First-principles data

Si vacancy decorated with 3 H atoms near the SiO2/Si(001) interface, model 2, 2.7 Å into the Si from interface 1
functional: r²SCAN
remark: one site in one model; includes a wider rearrangement of the stack; the same calculation in HSE06 missed its lab check
thermodynamic transition level ε(+1/0) relative to the Si valence band maximum: 0.05 eV

Cu(CH3NC(CH3)NCH2) adsorbed on Al/Cu-terminated η2-CuAl(001) (axes b < c < a)
functional: RPBE//rev-vdW-DF2
remark: the same calculation in rev-vdW-DF2 missed its lab check
formation energy taking Cu(s), CH4(g), NH3(g) and H2(g) as the reference states: 5.13 eV

O-vacancy defect near the interface of an amorphous Hf0.5Zr0.5O2 film on amorphous SiO2, 5.4 Å into the amorphous SiO2 from interface 1, total charge 0, reaction: Si-Si + H2 → Si-H + H-Si
functional: RPBE
remark: one path at one site in one model; not checked against measurements
forward activation energy: 3.53 eV

amorphous GaZnO_x (Ga/Zn = 1/1), Zn atom (bonded to 4 O; 3.21 Å from the defect) at interstitial H (charge -1; as a hydroxyl; nearest metals Zn at 2.4 Å, Zn at 2.4 Å, Zn at 2.6 Å, Zn at 2.7 Å and Zn at 3.2 Å)
functional: r²SCAN
remark: not checked against measurements; a learned potential made the glass; metals trap two of the electrons; includes a lasting rearrangement of the glass; without the cell's charged background, about 0.2 eV higher per unit of positive charge; with the core hole its sign may differ
initial-state Zn 1s core-level binding energy shift relative to the Zn average in the defect-free film: -0.64 eV
Zn 1s BE shift (initial state only, same atom, defective minus pristine): 0.11 eV

surface reaction COOH_ads → CO2_ads + H_ads on Rh(211) with 5.6 × 10¹⁴ cm⁻² of preadsorbed CO, 1.07 nm² cell
functional: r2SCAN+rVV10//rev-vdW-DF2
remark: the same calculation in rev-vdW-DF2 missed its lab check on clean surfaces' barriers; the barrier may be too high, as the path starts above the reactants' lowest state; the slab's lower magnetic state isn't used
barrier height from the adsorbed reactant to the transition state: 0.97 eV
reverse reaction barrier with respect to separately adsorbed products: 0.81 eV

GaAl7N8 (Cm), vanadium (V, which isn't a vacancy) on Ga's site, an ordered alloy
functional: r2SCAN with HSE06 band edges
remark: such peaks were too low in GaN; this method missed its lab check on levels
E_em (radiative e⁻ capture, initial charge +1): 1.95 eV

splitting of CHCC* into CH* + C2* on the mixed silicon/titanium-terminated Ti5Si3(0001) surface
functional: harmonic transition-state theory on RPBE//rev-vdW-DF2
remark: the program warned about an electronic state; an adsorbed atom has sunk below the surface
log10 of the reverse reaction rate per site in s⁻¹ at unit coverages and 300 °C: -11.3

NbC (Fm-3m, #225), Cd_C center
functional: RPBE on r2SCAN geometries
remark: not checked against measurements; the ideal crystal is unstable in this method
defect formation energy of dissolved Cd, carbon chemical potential from diamond, Cd from its bulk: 6.04 eV

low-density amorphous structure of InGaZnO4 at 4.75 grams per cubic centimetre, O atom (bonded to 1 In, 1 Ga and 1 Zn; 2.97 Å from the defect) at an O vacancy (charge +2; the missing O was bonded to 1 In, 1 Ga and 2 Zn; nearest metals Zn at 1.9 Å, Ga at 2.2 Å, In at 2.6 Å, Zn at 2.7 Å and Zn at 3.0 Å)
functional: LAK on r2SCAN geometries
remark: such values missed their lab check; a learned potential made the glass; includes a lasting rearrangement of the glass
¹⁷O NMR quadrupolar coupling parameter C_Q: 4.72 MHz

a Si vacancy near the interface of HfO2/SiO2 on Si(001), 3.0 Å into the Si from interface 1, the upper (001) face of Si against SiO2
functional: HSE
remark: one site in one model; a nearby site is lower; a lower state of another sort isn't counted; this method missed its lab check
thermodynamic transition level ε(+1/0) relative to the Si valence band maximum: 0.10 eV
thermodynamic transition level ε(0/-1) relative to the Si valence band maximum: 0.62 eV
thermodynamic transition level ε(-1/-2) relative to the Si valence band maximum: 0.95 eV

aqueous reaction Zr(OH)3-OSi(OH)3 + F⁻ (Zr–O cleavage, Zr silicate cluster model), 3 further explicit waters, etchant at 1 mol/L, a path on which the metal first binds the new group
functional: PBE0-D3(BJ)/SMD//B3LYP-D4
remark: this method missed its lab check; includes the metal's uptake of water; the metal may hold too few waters; forms with a further bridge, which can be much lower, were left out
relative free energy of the product complex (PC) at 25 °C, with the sum of the isolated reactants set to zero: -29.2 kJ mol⁻¹

8-formula-unit CaTiO3 perovskite supercell with 6 Sr substituted for Ca and 6 Zr for Ti, one quasi-random cell, stress-free, space group P1
functional: r2SCAN+rVV10
remark: not checked against measurements
O-projected weight of the valence band edge: 0.95
fractional contribution of titanium to the conduction band edge: 0.70
fractional contribution of zirconium to the conduction band edge: 0.17
fractional contribution of oxygen to the conduction band edge: 0.09